tetragonal intermetallic Ta2Mn (I4/mmm) by r2SCAN meta-GGA => DOS within ~0.2 eV of E_F 0.344 states/eV per atom, average Fermi velocity 6.523 10⁵ m/s
trigonal intermetallic PdNiIn3 (10-10) (P-3m1), thickness t = 15.4 Å by DFT-LDA => DOS within ~0.2 eV of E_F 0.409 states/eV per atom
tetragonal intermetallic RhCo2 (001) (P4/nmm), thickness t = 10.4 Å by optPBE-vdW => DOS within ~0.2 eV of E_F 1.539 states/eV per atom, spin polarization around the Fermi energy -36.93 %, highest spin magnetic moment among all atomic sites 1.732 Bohr magnetons
trigonal intermetallic MgLaCu2Ga2 (11-20) (P-3m1), thickness t = 8.5 Å by r2SCAN meta-GGA => DOS within ~0.2 eV of E_F 0.710 states/eV per atom
trigonal intermetallic Ru5Co3 (11-20) (P3m1), thickness t = 5.3 Å by DFT (PBEsol) => DOS within ~0.2 eV of E_F 1.496 states/eV per atom, spin polarization around the Fermi energy -10.20 %, highest spin magnetic moment among all atomic sites 1.795 Bohr magnetons
YAl (Cmcm), (001) surface, 6.6 Å film by DFT-LDA => DOS within ~0.2 eV of E_F 0.724 states/eV per atom
tetragonal intermetallic Ba4SrAu5 (110) (P4/mmm), thickness t = 8.3 Å by HSE06 hybrid DFT => DOS within ~0.2 eV of E_F 0.745 states/eV per atom
trigonal Sc2ZrN3 (scandium zirconium nitride) (P-3m1), (10-10) surface plane, thickness t = 5.5 Å by DFT (PBEsol) => DOS within ~0.2 eV of E_F 0.240 states/eV per atom
monoclinic intermetallic Co3Ni8 (100) (C2/m), thickness t = 11.3 Å by r2SCAN meta-GGA => DOS within ~0.2 eV of E_F 0.971 states/eV per atom, spin polarization around the Fermi energy -75.04 %, highest spin magnetic moment among all atomic sites 2.115 Bohr magnetons
tetragonal CaTaGe (calcium tantalum germanide) (P4/nmm), (101) surface plane, thickness t = 7.2 Å by DFT-LDA => DOS within ~0.2 eV of E_F 0.828 states/eV per atom
intermetallic LaRuSn, (001)-oriented slab, ≈10-Å-thick layer with the outermost La substituted by Ce, indices in the ordered crystal's lattice basis by HSE06 hybrid DFT => DOS within ~0.2 eV of E_F 0.438 states/eV per atom
trigonal intermetallic Rh2CoAl (11-20) (P3m1), thickness t = 6.7 Å by DFT (PBEsol) => DOS within ~0.2 eV of E_F 1.255 states/eV per atom, spin polarization around the Fermi energy -16.21 %, highest spin magnetic moment among all atomic sites 1.533 Bohr magnetons